First-principles data

AgAcSb2 in Imm2
functional: r2SCAN
density: 8.32 g/cm³
energy above competing phases: -64 meV/atom
cohesive energy: 3.69 eV/atom
states at Fermi level: 0.17 per eV per atom

Rh4YLi in F-43m
functional: PBEsol
density: 8.68 g/cm³
states at Fermi level: 1.19 per eV per atom

NiFe3Li2Si2 in P-4m2, non-spin-polarized
functional: r2SCAN
density: 6.06 g/cm³
cohesive energy: 3.89 eV/atom
states at Fermi level: 1.217 per eV per atom

Cu2SrO2 in I41/amd
functional: HSE06
calculated band gap: 3.12 eV
experiment: band gap = 3.3 eV (tetragonal, direct)